Computed values

| crystal | symmetry | system | functional | remark | result |
|---|---|---|---|---|---|
| ordered In0.5Al0.5S | No. 12 | - | WC | doubtful: it includes the strain energy of another functional's geometry | formation energy per atom -0.80 eV per atom |
| SrLaAuGe | No. 216 | (110) facet, film thickness 5.3 Å | BEEF-vdW | - | VBM depth below vacuum 3.15 eV |
| Mo2CrRuN4 | No. 164 | O substitutional on N (next to 3 Mo and 3 Ru), 1/16 substitution | r²SCAN | - | mean density of states in a window of roughly ±0.4 eV centred on EF 0.515 states/eV per atom; spin polarization P close to the Fermi level -10.54 %; total spin moment ms of the cell 5.684 μB; highest spin moment of any atom 2.273 μB |
| YScN2 | C2/m | (010) surface, 5.0 Å film | HSE03 | - | theoretical smallest valence-to-conduction band gap at the same k-point 0.460 eV |
| SrPd2GaSi | P4/nmm | (100) surface, 8.6 Å film | HSE03 | doubtful | mean density of states in a window of roughly ±0.2 eV centred on EF 0.530 states/eV per atom |
| Y2ScGe2 | No. 127 | - | HISS | - | theoretical VBM–CBM gap 0.00 eV |
| ScHf2Zr4Ti | P4/mmm | neutral Ti interstitial, 32-atom cell | r²SCAN | - | mean density of states in a window of roughly ±0.4 eV centred on EF 1.384 states/eV per atom |
| ZrSe2Br2 | P-1 | sheet, 2 layers | r²SCAN | - | EA 4.42 eV |